Computed values

We ran DFT (PBEsol) on Cu3AsSe4 in Pc and found that its density of states within about 0.4 eV of the Fermi energy is 0.575 states/eV per atom and its relative energy vs. I$\bar{4}$2m ordering is 37.76 meV per atom.
When Br$_6$K$_2$NaU in Fm$\bar{3}$m, #225 is calculated with DFT (PBEsol), the ρ is 3.744 g/cm³, the avg. NN distance r$_{NN}$ is 3.061 Å, the length of lattice vector a is 11.32 Å and the ⟨d$_{NN}$⟩ (Br site, 2-fold coordination) is 2.831 Å.
When Ca2ZnO3 in Immm is calculated with r2SCAN+D3(BJ), the m$_e$* is 0.38 mₑ.
When InAlS3 in R3c (+2% biaxial strain in the (0001) plane, other dimensions held) is calculated with DFT (PBEsol), the static ε$_r$ is 20.2.
When Cr2Pt2AgAu3 in Fmmm is calculated with HSE06 hybrid DFT, the incompressibility is 149 GPa.
We ran DFT-LDA on AlZnZr$_2$ in P4/mmm, #123 and found that its E$_{form}$ is -0.39 eV/atom.
We ran HSE06 hybrid DFT on BPdPt in P2/m, #10 ((001) biaxial strain, ε$_∥$ = +2.25%, ε$_⊥$ = 0) and found that its calculated band-gap energy is 0.00 eV.
We ran DFT-LDA on S$_3$SeSi$_2$ in Fmm2, #42 (under 12 GPa pressure) and found that its density of states within about 0.2 eV of the Fermi energy is 0.373 states/eV per atom.
We ran HSE06 hybrid DFT on FeP$_2$Ta$_6$ in P$\bar{6}$2m, #189 and found that its density of states within about 0.2 eV of the Fermi energy is 0.560 states/eV per atom, its shear modulus (VRH average) is 106.5 GPa, its Hill Young's modulus E$_H$ is 278.5 GPa, its elastic constant C$_{11}$ is 395.3 GPa, its elastic constant C$_{12}$ is 174.0 GPa and its elastic constant C$_{13}$ is 170.2 GPa.
When Br$_6$KRe in R$\bar{3}$, #148 (biaxial ε$_∥$ = -3%, (0001) plane) is calculated with r2SCAN meta-GGA, the magnetic moment per atom is 0.25 Bohr magnetons per atom.
When Cu$_5$TaTi$_4$ in P4/mmm, #123 is calculated with PET-OMat-S (machine-learned potential), the elastic constant C$_{44}$ is 73.40 GPa and the Poisson's ratio (Voigt–Reuss–Hill average) is 0.407.
When K$_2$O$_5$Sn$_2$ in C2/m, #12 is calculated with DFT (PBEsol), the threshold energy for strong absorption (10 per micrometer) is 2.881 eV, the R at 589 nm is 12.63 %, the RI at 589 nm is 2.093, the imaginary refractive index (589 nm) is 0.126, the RI at 193 nm is 1.878 and the imaginary refractive index (193 nm) is 0.541.